DFT results

Formula & Space group & Case & Method & Remark & Result \\
\hline
YRh4Ga3 & P4/mmm & - & r2SCAN meta-GGA & - & ⟨γ⟩_Wulff 1.55 J m⁻²; surface area fraction of the dominant form on the equilibrium crystal shape 48 %; flatness of the Wulff construction 1.031; elongation of the equilibrium crystal habit 1; sphericity Ψ of the equilibrium particle shape 0.95; E_form (5 nm NP) -0.620 eV/atom \\
K4HfTe4 & P4_2/nmc & face: (0 0 1) & r2SCAN+rVV10 & - & ⟨γ⟩_Wulff 0.22 J m⁻²; surface area fraction of the dominant form on the equilibrium crystal shape 72 %; flatness of the Wulff construction 1; elongation of the equilibrium crystal habit 1.91; sphericity Ψ of the equilibrium particle shape 0.83; E_form (5 nm NP) -1.118 eV/atom \\
Ti2C & P4_2/mnm & - & r2SCAN meta-GGA & with most of the surface rearranged & ⟨γ⟩_Wulff 2.50 J m⁻²; surface area fraction of the dominant form on the equilibrium crystal shape 51 %; flatness of the Wulff construction 1; elongation of the equilibrium crystal habit 1.2; sphericity Ψ of the equilibrium particle shape 0.95; E_form (5 nm NP) -0.472 eV/atom \\
CaPb2 & I4_1/amd & - & r2SCAN+rVV10 & - & ⟨γ⟩_Wulff 0.62 J m⁻²; surface area fraction of the dominant form on the equilibrium crystal shape 23 %; flatness of the Wulff construction 1.252; elongation of the equilibrium crystal habit 1; sphericity Ψ of the equilibrium particle shape 0.95; E_form (5 nm NP) -0.320 eV/atom \\
MnIrO4 & Cmmm & - & r2SCAN meta-GGA & - & ⟨γ⟩_Wulff 1.506 J m⁻²; surface area fraction of the dominant form on the equilibrium crystal shape 38 %; flatness of the Wulff construction 1.5; elongation of the equilibrium crystal habit 1.09; sphericity Ψ of the equilibrium particle shape 0.89; E_form (5 nm NP) -1.316 eV/atom \\
RbSc3S4 & P6_3/mmc & - & r2SCAN meta-GGA & - & ⟨γ⟩_Wulff 0.65 J m⁻²; surface area fraction of the dominant form on the equilibrium crystal shape 38 %; flatness of the Wulff construction 1.45; elongation of the equilibrium crystal habit 1; sphericity Ψ of the equilibrium particle shape 0.90; E_form (5 nm NP) -1.934 eV/atom \\
Ba6Zn2Ga & I4/mmm & - & r2SCAN+rVV10 & - & ⟨γ⟩_Wulff 0.45 J m⁻²; surface area fraction of the dominant form on the equilibrium crystal shape 34 %; flatness of the Wulff construction 1.54; elongation of the equilibrium crystal habit 1; sphericity Ψ of the equilibrium particle shape 0.90; E_form (5 nm NP) -0.048 eV/atom \\
Zr2GaC MAX phase & - & - & r2SCAN meta-GGA & - & ⟨γ⟩_Wulff 1.886 J m⁻²; surface area fraction of the dominant form on the equilibrium crystal shape 41 %; flatness of the Wulff construction 1; elongation of the equilibrium crystal habit 1.19; sphericity Ψ of the equilibrium particle shape 0.94; E_form (5 nm NP) -0.576 eV/atom \\
La2Ni2Cd & P4/mbm & - & r2SCAN+rVV10 & - & ⟨γ⟩_Wulff 1.13 J m⁻²; surface area fraction of the dominant form on the equilibrium crystal shape 42 %; flatness of the Wulff construction 1.015; elongation of the equilibrium crystal habit 1; sphericity Ψ of the equilibrium particle shape 0.95; E_form (5 nm NP) -0.125 eV/atom \\
TlBi3O4Cl2 & P4/mmm & - & r2SCAN+rVV10 & - & ⟨γ⟩_Wulff 0.51 J m⁻²; surface area fraction of the dominant form on the equilibrium crystal shape 34 %; flatness of the Wulff construction 1.524; elongation of the equilibrium crystal habit 1; sphericity Ψ of the equilibrium particle shape 0.92; E_form (5 nm NP) -1.299 eV/atom \\
Y5TeSe4 & R-3m & - & r2SCAN+rVV10 & - & ⟨γ⟩_Wulff 0.744 J m⁻²; flatness of the Wulff construction 1.02; elongation of the equilibrium crystal habit 1; sphericity Ψ of the equilibrium particle shape 0.85; E_form (5 nm NP) -1.773 eV/atom \\
TiTcGa & P-3m1 & - & r2SCAN meta-GGA & - & ⟨γ⟩_Wulff 1.876 J m⁻²; surface area fraction of the dominant form on the equilibrium crystal shape 37 %; flatness of the Wulff construction 1.15; elongation of the equilibrium crystal habit 1; sphericity Ψ of the equilibrium particle shape 0.94; E_form (5 nm NP) -0.190 eV/atom \\
MoAlB MAB phase & - & - & r2SCAN meta-GGA & - & ⟨γ⟩_Wulff 2.28 J m⁻²; surface area fraction of the dominant form on the equilibrium crystal shape 46 %; flatness of the Wulff construction 1.19; elongation of the equilibrium crystal habit 1.03; sphericity Ψ of the equilibrium particle shape 0.92; E_form (5 nm NP) -0.269 eV/atom \\
Au2Ga & Cmc2_1 & - & DFT (PBEsol) & - & ⟨γ⟩_Wulff 0.87 J m⁻²; surface area fraction of the dominant form on the equilibrium crystal shape 36 %; flatness of the Wulff construction 1.325; elongation of the equilibrium crystal habit 1.05; sphericity Ψ of the equilibrium particle shape 0.94; E_form (5 nm NP) -0.059 eV/atom \\
CrB-type TaB & - & - & r2SCAN meta-GGA & - & ⟨γ⟩_Wulff 3.478 J m⁻²; surface area fraction of the dominant form on the equilibrium crystal shape 41 %; flatness of the Wulff construction 1.03; elongation of the equilibrium crystal habit 1.07; sphericity Ψ of the equilibrium particle shape 0.95; E_form (5 nm NP) -0.576 eV/atom \\
Nb2W5 & R-3m & face: (0 1 14) & r2SCAN meta-GGA & - & ⟨γ⟩_Wulff 3.34 J m⁻²; flatness of the Wulff construction 1; elongation of the equilibrium crystal habit 1; sphericity Ψ of the equilibrium particle shape 0.96; E_form (5 nm NP) 0.374 eV/atom; relative surface area of the {0 1 14} family on the equilibrium crystal shape (ECS) 7 % \\
Bi3InTe4 & R-3m & - & r2SCAN+rVV10 & - & ⟨γ⟩_Wulff 0.30 J m⁻²; surface area fraction of the dominant form on the equilibrium crystal shape 49 %; flatness of the Wulff construction 2.39; elongation of the equilibrium crystal habit 1; sphericity Ψ of the equilibrium particle shape 0.81; E_form (5 nm NP) -0.156 eV/atom \\
Fe3Al2Ge & P-3m1 & - & r2SCAN meta-GGA & - & ⟨γ⟩_Wulff 1.46 J m⁻²; surface area fraction of the dominant form on the equilibrium crystal shape 50 %; flatness of the Wulff construction 1; elongation of the equilibrium crystal habit 1.152; sphericity Ψ of the equilibrium particle shape 0.95; E_form (5 nm NP) 0.077 eV/atom \\
hexagonal InGaO3 & P63/mmc & - & r2SCAN+rVV10 & - & ⟨γ⟩_Wulff 1.55 J m⁻²; surface area fraction of the dominant form on the equilibrium crystal shape 48 %; flatness of the Wulff construction 1; elongation of the equilibrium crystal habit 1.276; sphericity Ψ of the equilibrium particle shape 0.94; E_form (5 nm NP) -1.892 eV/atom \\
GaSb-I & - & face: (1 1 1) & r2SCAN+rVV10 & - & ⟨γ⟩_Wulff 0.715 J m⁻²; flatness of the Wulff construction 1; elongation of the equilibrium crystal habit 1; sphericity Ψ of the equilibrium particle shape 0.95; E_form (5 nm NP) -0.046 eV/atom; area fraction of {111} facets in the Wulff shape 0.0 % \\
YHfSn & I4/mmm & - & DFT (PBEsol) & - & ⟨γ⟩_Wulff 1.17 J m⁻²; surface area fraction of the dominant form on the equilibrium crystal shape 44 %; flatness of the Wulff construction 1.58; elongation of the equilibrium crystal habit 1; sphericity Ψ of the equilibrium particle shape 0.88; E_form (5 nm NP) -0.321 eV/atom \\
Mn4FeGa & Immm & - & r2SCAN+rVV10 & - & ⟨γ⟩_Wulff 2.028 J m⁻²; surface area fraction of the dominant form on the equilibrium crystal shape 39 %; flatness of the Wulff construction 1.09; elongation of the equilibrium crystal habit 1.02; sphericity Ψ of the equilibrium particle shape 0.95; E_form (5 nm NP) 0.120 eV/atom \\
double perovskite Sr2AlTaO6 & - & - & r2SCAN meta-GGA & with most of the surface rearranged & ⟨γ⟩_Wulff 1.47 J m⁻²; flatness of the Wulff construction 1; elongation of the equilibrium crystal habit 1; sphericity Ψ of the equilibrium particle shape 0.96; E_form (5 nm NP) -3.237 eV/atom \\
Fe3Pd8 & I4/mmm & - & r2SCAN meta-GGA & - & ⟨γ⟩_Wulff 1.639 J m⁻²; flatness of the Wulff construction 1.2; elongation of the equilibrium crystal habit 1; sphericity Ψ of the equilibrium particle shape 0.93; E_form (5 nm NP) 0.045 eV/atom \\